DFT results

Task: estimate the HSE06 + SOC result for valence-band holes in rhombohedral La$_{3}$BiO$_{6}$ [R$\bar{3}$].
Answer: 900 K Seebeck coefficient when doped to 1e+18 carriers per cubic centimeter 739 uV/K, 900 K Seebeck coefficient when doped to 1e+19 carriers per cubic centimeter 540 uV/K, 900 K Seebeck coefficient when doped to 1e+20 carriers per cubic centimeter 341 uV/K and 900 K Seebeck coefficient when doped to 1e+21 carriers per cubic centimeter 132 uV/K